Within HSE, F on O's site next to interstitial H in HfO2 (Pca21) (charge -1, spin 1/2, on the O site with 3 Hf at a mean 2.10 Å, about C1 symmetry, nucleus: F with 1 H at 2.09 Å and 4 Hf at 2.09 to 2.67 Å, part of the defect, 2.54 Å from the atom with the most spin) (remark: this charge is never the stable one; the electron may be partly the host's own) is found to have a ∫(ρ↑ − ρ↓) dV over the atom's Voronoi cell of 0.038 electrons, a s contribution to the site's PAW-sphere spin magnetisation of 0.001 electrons and a p-orbital spin population in the atom's PAW sphere of 0.007 electrons.
A W(Hf) center in ordered Hf0.5Zr0.5O2 (Pc) (polar orthorhombic phase, Hf and Zr in alternate (001) planes, charge +1, spin 1/2, about C1 symmetry, nucleus: Zr with 7 O at 2.02 to 2.27 Å, 3.42 Å from the atom with the most spin) was studied in DD-PBE0 on HSE06 geometries, where its ∫(ρ↑ − ρ↓) dV over the atom's Voronoi cell equals 0.007 electrons.
Within DD-PBE0 on HSE06 geometries, a nearest-neighbor Mg(Si)–Ga(Si) pair in alpha-quartz silica (charge 0, spin 1/2, about C1 symmetry, nucleus: Si with 4 O at 1.60 to 1.62 Å, 3.58 Å from the atom with the most spin) is found to have a ∫(ρ↑ − ρ↓) dV over the atom's Voronoi cell of 0.000 electrons.
A nearest-neighbor Nb(Sn)–In(Sn) pair in rutile tin dioxide (charge +1, spin 1/2, about Cs symmetry, nucleus: Sn with 6 O at 1.99 to 2.16 Å, 2.16 Å from the atom with the most spin) was studied in DD-PBE0 on HSE06 geometries, where its ∫(ρ↑ − ρ↓) dV over the atom's Voronoi cell equals -0.006 electrons.
Within r2SCAN on HSE06 geometries, a nearest-neighbor Si(As)–Si(As) pair in zinc-blende gallium arsenide (charge -1, spin 1/2, about C2v symmetry, nucleus: Ga with 1 Si at 2.41 Å and 3 As at 2.46 to 2.49 Å, 2.41 Å from the atom with the most spin, mean of 2 alike) (remark: probably depends on the cell's size) is found to have a ∫(ρ↑ − ρ↓) dV over the atom's Voronoi cell of 0.035 electrons.
A nearest-neighbor Y(La)–Al(La) pair in A-type lanthanum oxide (charge -1, spin 1/2, about Cs symmetry, nucleus: La with 7 O at 2.41 to 2.94 Å, 3.64 Å from the atom with the most spin, mean of 2 alike) was studied in PBEsol on HSE06 geometries, where its ∫(ρ↑ − ρ↓) dV over the atom's Voronoi cell equals 0.101 electrons.
A Nb(Si) center in 4H-silicon carbide (4H polytype, charge 0, spin 1/2, on the quasi-cubic site of Si, about C1 symmetry, nucleus: Si with 4 C at 1.86 to 1.90 Å, 3.22 Å from the atom with the most spin) was studied in r2SCAN on HSE06 geometries (remark: not fully relaxed), where its ∫(ρ↑ − ρ↓) dV over the atom's Voronoi cell equals 0.014 electrons.
A nearest-neighbor Si(Ga)–O(P) pair in cubic gallium phosphide (charge -1, spin 1/2, about C1 symmetry, nucleus: Si with 1 O at 1.60 Å and 3 P at 2.26 to 2.36 Å, part of the defect, 3.74 Å from the atom with the most spin) was studied in r2SCAN on HSE06 geometries (remark: this charge is never the stable one), where its ∫(ρ↑ − ρ↓) dV over the atom's Voronoi cell equals 0.006 electrons.
Within PBEsol on HSE06 geometries, a Cr(Si) center in Si2N2O (disilicon dinitride oxide) (Cmc21) (charge +1, spin 1/2, about C1 symmetry, nucleus: Cr with 1 O at 1.70 Å and 3 N at 1.75 to 1.77 Å, part of the defect and with the most spin) is found to have a ∫(ρ↑ − ρ↓) dV over the atom's Voronoi cell of 0.939 electrons.
Within r2SCAN on HSE06 geometries, a nearest-neighbor P(Ge)–Bi(Ge) pair in germanium-I (at the measured lattice, charge +1, spin 1/2, about Cs symmetry, nucleus: Ge with 4 Ge at 2.44 to 2.45 Å, 10.46 Å from the atom with the most spin, mean of 2 alike) (remark: this charge is never the stable one) is found to have a ∫(ρ↑ − ρ↓) dV over the atom's Voronoi cell of 0.012 electrons.
A Cr(Ti) center in tetragonal strontium titanate (charge 0, spin 1, about C1 symmetry, nucleus: Ti with 6 O at 1.87 to 2.06 Å, 3.86 Å from the atom with the most spin, mean of 2 alike) was studied in DD-PBE0 on HSE06 geometries (remark: some of the distortion may be the host's own), where its ∫(ρ↑ − ρ↓) dV over the atom's Voronoi cell equals 0.005 electrons.
Within DD-PBE0 on HSE06 geometries, a nearest-neighbor Y(Zr)–Y(Zr) pair in baddeleyite (zirconia) (charge -1, spin 1/2, about C1 symmetry, nucleus: Y with 7 O at 2.18 to 2.34 Å, part of the defect, 2.34 Å from the atom with the most spin) (remark: this charge is never the stable one) is found to have a ∫(ρ↑ − ρ↓) dV over the atom's Voronoi cell of -0.006 electrons.